[optPBE-vdW] CaFeCoC2 (space group I-4m2, no. 119), (1 0 0)-oriented surface, t_film = 10.2 Å (remark: doubtful: it includes the strain energy of another functional's geometry): surface formation energy = 2.1 J/m^2
[SCAN+rVV10] LaPdBi2 (space group P4/nmm, no. 129), (1 0 0)-oriented surface, t_film = 9.3 Å (remark: doubtful: it includes the strain energy of another functional's geometry): surface formation energy = 0.9 J/m^2
[GGA-PBEsol] RhPt3 (space group Pm-3m), (111) surface, 9.0 Å film: surface formation energy = 2.0 J/m^2
[HSE] Mg2Co3Ga (space group P63/mmc, no. 194), (10-10)-oriented surface, t_film = 12.6 Å (remark: doubtful: it includes the strain energy of another functional's geometry): surface formation energy = 1.4 J/m^2
[HSE] RhCu5 (space group P4/mmm, no. 123), (1 1 0)-oriented surface, t_film = 11.0 Å (remark: doubtful: it includes the strain energy of another functional's geometry): surface formation energy = 1.6 J/m^2
[GGA-PBEsol] MgLaIr2Ge2 (space group P-3m1, no. 164), (10-10)-oriented surface, t_film = 15.0 Å: surface formation energy = 1.6 J/m^2
[PET-OMAD-S (machine-learned potential)] SrPdP (space group I41md, no. 109), (1 0 0)-oriented surface, t_film = 6.3 Å: surface formation energy = 1.0 J/m^2
[MACE-MPA-0 (machine-learned potential)] HfCrFeAl (space group F-43m, no. 216), (1 1 0)-oriented surface, t_film = 8.6 Å: surface formation energy = 1.8 J/m^2
[GGA-PBEsol] Li2ZnSi (space group F-43m, no. 216), (1 1 0)-oriented surface, t_film = 8.5 Å: surface formation energy = 0.8 J/m^2
[GGA-PBEsol] LaPt (space group Cmcm, no. 63), (1 0 0)-oriented surface, t_film = 7.9 Å: surface formation energy = 1.2 J/m^2
[PET-OMAD-S (machine-learned potential)] InSnBr3 (space group R3c), (11-20) surface, 15.9 Å film: surface formation energy = 0.1 J/m^2
[GGA-PBEsol] Ti2SnN (space group P63/mmc, no. 194), (11-20)-oriented surface, t_film = 4.7 Å: surface formation energy = 1.8 J/m^2
[r2SCAN+SOC] La3Cu (space group Imm2), (100) surface, 7.2 Å film (remark: doubtful: it includes the strain energy of another functional's geometry): surface formation energy = 0.9 J/m^2
[GGA-PBEsol] Ni3Cu2Al (space group P-3m1, no. 164), (0001)-oriented surface, t_film = 12.3 Å: surface formation energy = 2.2 J/m^2
[HSE] YWN3 (space group Cmcm, no. 63), (0 0 1)-oriented surface, t_film = 6.0 Å: surface formation energy = 1.0 J/m^2
[HSE03] Mg3Ru2PtSn3 (space group P-62m, no. 189), (10-10)-oriented surface, t_film = 19.4 Å (remark: doubtful: it includes the strain energy of another functional's geometry): surface formation energy = 1.1 J/m^2
[HSE12] CsBr (space group P63/mmc), (11-20) surface, 12.4 Å film (remark: doubtful: it includes the strain energy of another functional's geometry): surface formation energy = 0.2 J/m^2
[DFT-LDA] Sr2CdTeO6 (space group C2/m), (010) surface, 11.5 Å film (remark: doubtful: it includes the strain energy of another functional's geometry): surface formation energy = 1.1 J/m^2
[GGA-PBEsol] TiNbMoCo (space group Imm2, no. 44), (0 1 0)-oriented surface, t_film = 6.4 Å: surface formation energy = 2.5 J/m^2
[GGA-PBEsol] CaAg2GeF8 (space group Cmmm, no. 65), (0 1 0)-oriented surface, t_film = 7.6 Å: surface formation energy = 0.1 J/m^2
[r²SCAN] Hf3ZrC2N2 (space group R3m, no. 160), (11-20)-oriented surface, t_film = 4.8 Å: surface formation energy = 3.5 J/m^2
[r²SCAN] HgZn4S3Te2 (space group Cm), (010) surface, 6.1 Å film: surface formation energy = 0.3 J/m^2
[r²SCAN] Cs2Cd2SPo2 (space group C2/m, no. 12), (0 1 0)-oriented surface, t_film = 11.8 Å: surface formation energy = 0.3 J/m^2
[r2SCAN+rVV10] CuSe2 (space group P63/mmc), (0001) surface, 9.7 Å film: surface formation energy = 0.8 J/m^2